DFT results

r2SCAN+rVV10 run on one Na atom on ideal, vacancy-free freestanding monolayer graphene, relaxed adsorption geometry finished: q_Bader(Na) = 0.93 e, minimum Na–C distance = 2.62 Å
r2SCAN+rVV10 run on lone sodium adatom on suspended monolayer 1H-WS2 with one oxygen dopant replacing an S atom of the upper face, adsorbed from above finished: q_Bader(Na) = 0.92 e, minimum Na–O distance = 2.20 Å, minimum Na–S distance = 2.90 Å
r2SCAN (VASP) run on InAs (#216), sodium interstitial at an intrinsic-type stacking fault with (111) fault plane, charge state +1 finished: Bader charge on Na at the most stable fault site = 0.8 e, minimum Na–As separation for the most stable site within the fault = 2.883 Å, sodium Bader net charge away from the fault (bulk-like site) = 0.8 e, shortest Na–As bond length far from the fault = 2.720 Å
r2SCAN run on extra Na atom in organosilicate glass (SiCOH) with one methyl group to each Si, charge state 0, averaged over the lowest-energy site in each cell (remark: the glass is a bond-switching model) finished: q_Bader(Na) = 0.44 e, net spin moment = 1 Bohr magnetons
r2SCAN run on wurtzite ZnO (#186), defect pair of a Na dopant on a Zn site and a S dopant on an O site (Na_Zn–S_O), charge +3, atom: Na with 6 O at 2.17 to 2.51 Å, 4 Zn at 2.64 to 2.77 Å and 1 S at 2.65 Å, part of the defect finished: ground-state partial charge on sodium from Bader analysis = 0.84 e
r2SCAN run on an extra Na atom in amorphous CaMgSi2O6, charge +1, mean over cells (remark: a learned potential made the glass) finished: atoms-in-molecules charge of Na in the pre-migration state = 0.89 e, net spin moment at the start of migration = 0 Bohr magnetons, nearest-neighbour distance of Na in the initial state of migration = 2.24 Å, strain energy of the glass in the initial state of migration = 0.74 eV
r2SCAN run on amorphous AlN with one added Na atom, q = +1 e, averaged over the simulation cells (remark: a learned potential made the glass) finished: atoms-in-molecules charge of Na in the pre-migration state = 0.83 e, net spin moment at the start of migration = 0 Bohr magnetons, nearest-neighbour distance of Na in the initial state of migration = 2.34 Å, strain energy of the glass in the initial state of migration = 0.66 eV
r2SCAN run on sodium in place of an tungsten atom in amorphous W4N, average over sites (remark: a learned potential made the glass) finished: q_Bader(Na) = 0.72 e, Bader volume of Na = 6.5 Å3, local magnetic moment of Na = 0.0 Bohr magnetons, shortest interatomic distance from Na = 2.41 Å
r2SCAN run on isolated Na atom dissolved in sp²-bonded a-BN, charge state +1, averaged over the lowest-energy site in each cell (remark: the glass is a bond-switching model) finished: q_Bader(Na) = 0.89 e, net spin moment = 0 Bohr magnetons
r2SCAN+rVV10 run on lone sodium adatom on suspended monolayer 1H-MoTe2 with one oxygen dopant replacing an Te atom of the upper face, adsorbed from above finished: q_Bader(Na) = 0.91 e, Hirshfeld magnetic moment of Na = 0.00 Bohr magnetons, net spin moment = 1 Bohr magnetons, minimum Na–O distance = 2.18 Å, minimum Na–Mo distance = 3.38 Å
r2SCAN+rVV10 run on one Na atom on free-standing monolayer 1H-WSe2 with one Se vacancy in the upper face, where it lands from above finished: q_Bader(Na) = 0.87 e, Hirshfeld magnetic moment of Na = 0.01 Bohr magnetons, net spin moment = 1 Bohr magnetons, minimum Na–W distance = 3.29 Å
r2SCAN run on amorphous Ru37Ta37N26 with one added Na atom, relaxed from the largest voids, site-averaged (remark: a learned potential made the glass) finished: q_Bader(Na) at the lowest-barrier saddle point = 0.78 e, V_Bader(Na) at the lowest-barrier saddle point = 7.1 Å3, magnetic moment of Na at the saddle point of the lowest-barrier hop = 0.0 Bohr magnetons, distance from Na to its nearest atom at the easiest hop's saddle = 2.22 Å